First-principles data

[DFT-PBEsol] europium digermanide (EuGe₂) [P-3m1, trigonal]: enthalpy of formation = -0.6 eV per atom
[PBE+U] K₃VF₇ [P4/mbm, tetragonal]: enthalpy of formation = -3.1 eV per atom
[DFT (LDA)] BiGa₂N₃ [P3m1, trigonal]: enthalpy of formation = -0.2 eV per atom
[MACE-MPA-0 (machine-learned potential)] LuAlZr₂O₇ [Imma, orthorhombic]: enthalpy of formation = -3.1 eV per atom